{"formula": "the reaction Mo(CH2CHCH2)Cp(CO)2* → MoCp(CO)2* + CH2CHCH2* on Mo(110) precovered with 11.4 O per nm²", "case": "1.75 nm² cell", "xc": "rev-vdW-DF2", "remark": "this method missed its lab check on clean surfaces' barriers; the layer rearranges into a higher form than its reference, and a lower one may exist; the layer has a lower arrangement that the search missed", "activation barrier from the adsorbed reactant [eV]": 0.31}
{"formula": "reaction Hf(CH3)2Cp2* → Hf(CH3)Cp2* + CH3* on Hf/N-terminated HfN(100)", "xc": "RPBE//rev-vdW-DF2", "remark": "an adsorbed state has a lower form, perhaps behind a barrier; the reactant is unbound in this method, so this means little", "activation barrier from the adsorbed reactant [eV]": 1.13}
{"formula": "reaction Cu(hfac)2* → Cu(CF3C(O)CC(CF3)O)(hfac)* + H* on Al/Cu-terminated θ-CuAl2(101)", "case": "hfac: hexafluoroacetylacetonate", "xc": "r2SCAN+rVV10//rev-vdW-DF2", "remark": "the same calculation in rev-vdW-DF2 missed its lab check; a bond is so stretched that an adsorbate may be little more than its pieces; the surface itself rearranges; the barrier may be far too high, as the path may not begin at the reactant's lowest pose; it probably has a faster way to split", "activation barrier from the adsorbed reactant [eV]": 1.72}
{"formula": "reaction Co(acac)2* → Co(acac)* + acac* on Si-terminated CoSi2(111) precovered with 4.7 I per nm²", "case": "1.49 nm² cell, acac: acetylacetonate", "xc": "RPBE//rev-vdW-DF2", "remark": "getting through the layer probably has a higher barrier; the reactant is unbound in this method, so this means little", "activation barrier from the adsorbed reactant [eV]": 1.41}
{"formula": "the reaction CHOH* → CH* + OH* on Si/Ti-terminated C54-TiSi2(131) (axes a < b < c)", "xc": "optB88-vdW//rev-vdW-DF2", "remark": "the same calculation in rev-vdW-DF2 missed its lab check", "activation barrier from the adsorbed reactant [eV]": 0.16}
{"formula": "reaction Co(acac)2* → Co(CH3C(O)CHC(CH2)O)(acac)* + H* on Co/Si-terminated CoSi(100) precovered with 20.5 Co per nm²", "case": "1.56 nm² cell, acac: acetylacetonate", "xc": "RPBE//rev-vdW-DF2", "remark": "may include the slab's own magnetism", "activation barrier from the adsorbed reactant [eV]": 0.81, "energy of the transition state relative to the gas-phase reactant [eV]": 0.64, "energy of the transition state less that on the clean surface, both relative to the gas [eV]": 0.01}
{"formula": "reaction Al(CH₃)₂Cl* → Al(CH₃)Cl* + CH₃* on the Al/Sc termination of Al₃Sc(111) precovered by N(CH₃)₂ at 4.3 per nm²", "case": "1.16 nm² cell", "xc": "optB88-vdW//rev-vdW-DF2", "remark": "the same calculation in rev-vdW-DF2 missed its lab check on clean surfaces' barriers; the surface itself rearranges; the layer rearranges into a higher form than its reference, and a lower one may exist; an adsorbed state may be short-lived; the saddle has no imaginary mode on a rigid slab", "activation barrier from the adsorbed reactant [eV]": 2.29}
{"formula": "reaction RuO(dmpd)* → RuO* + dmpd* on Ru(0001)", "case": "dmpd: 2,4-dimethylpentadienyl", "xc": "optB88-vdW//rev-vdW-DF2", "remark": "the same calculation in rev-vdW-DF2 missed its lab check; close to its periodic image, so may depend on the cell's size; the barrier may be far too high, as the path may not begin at the reactant's lowest pose; the saddle is mainly another motion than the bond's breaking", "activation barrier from the adsorbed reactant [eV]": 0.85}
{"formula": "elementary step *Al(acac)Cl → *AlCl + *acac over Al/Ru-terminated RuAl(110)", "case": "acac: acetylacetonate", "xc": "rev-vdW-DF2", "remark": "this method missed its lab check; DFT didn't follow the whole path", "activation barrier from the adsorbed reactant [eV]": 0.69}
{"formula": "reaction Si₂Cl₆* → 2 SiCl₃* on Si-terminated tetragonal MoSi₂(112) precovered with 9.7 O per nm²", "case": "1.24 nm² cell", "xc": "rev-vdW-DF2", "remark": "this method missed its lab check on clean surfaces' barriers; the surface itself rearranges; the layer rearranges into a lower form than its reference; counts from the reactant's rearranged layer; the top may be too high, as its layer is in a higher form than the reactant's; the search may have missed a lower arrangement of the layer; may include a further rebuilding of the surface; a lower path may have been missed; only an estimate, as no saddle converged", "activation barrier from the adsorbed reactant [eV]": 2.05}
{"formula": "the reaction Si2H6* → SiH3SiH2* + H* on Ni/Si-terminated NiSi(111) precovered with 8.6 CO per nm²", "case": "1.16 nm² cell", "xc": "r2SCAN+rVV10//rev-vdW-DF2", "remark": "the same calculation in rev-vdW-DF2 missed its lab check on clean surfaces' barriers; the surface itself rearranges; the layer rearranges into a higher form than its reference, and a lower one may exist", "activation barrier from the adsorbed reactant [eV]": 1.27, "reverse activation barrier from the separately adsorbed products [eV]": 1.06, "energy of the transition state relative to the gas-phase reactant [eV]": 0.92}
{"formula": "dissociation of adsorbed AlI₃ into AlI₂* and I* on Al-terminated Al₃Ta(110) bearing 8.6 CH₃O per nm²", "case": "1.4 nm² cell", "xc": "optB88-vdW//rev-vdW-DF2", "remark": "the same calculation in rev-vdW-DF2 missed its lab check on clean surfaces' barriers; an adsorbed state may be short-lived; the layer has a lower arrangement that the search missed; the surface itself rearranges; only an estimate, as no saddle converged", "activation barrier from the adsorbed reactant [eV]": 0.64}
{"formula": "splitting of chemisorbed CH₂C(O)CHCCH into adsorbed CH₂C(O)CHCC and a hydrogen adatom on Al-terminated NiAl(100)", "xc": "optB88-vdW//rev-vdW-DF2", "remark": "the same calculation in rev-vdW-DF2 missed its lab check", "activation barrier from the adsorbed reactant [eV]": 1.29}
{"formula": "cyclo[CH₂CH₂CH₂CHCHCH]* → chd* + H* on Ir(100)", "case": "chd: 1,3-cyclohexadiene", "xc": "optB88-vdW//rev-vdW-DF2", "remark": "the same calculation in rev-vdW-DF2 missed its lab check", "activation barrier from the adsorbed reactant [eV]": 0.47}
{"formula": "surface reaction SiCl₄(a) → SiCl₃(a) + Cl(a) on the Si termination of Mo₃Si(110) in the presence of 5.9 preadsorbed Si atoms per nm²", "case": "1.35 nm² cell", "xc": "optB88-vdW//rev-vdW-DF2", "remark": "the same calculation in rev-vdW-DF2 missed its lab check on clean surfaces' barriers", "activation barrier from the adsorbed reactant [eV]": 1.11, "reverse activation barrier from the separately adsorbed products [eV]": 1.22, "energy of the transition state relative to the gas-phase reactant [eV]": 0.58}
{"formula": "reaction Hf(cyclo[CCHCHCHCH])(CH3)2(Cp)* → Hf(CH3)2(Cp)* + cyclo[CCHCHCHCH]* on Si-terminated HfSi(210) (axes b < c < a)", "xc": "RPBE//rev-vdW-DF2", "remark": "an adsorbate's ring lies on the surface, and has nearly left its metal", "activation barrier from the adsorbed reactant [eV]": 0.60}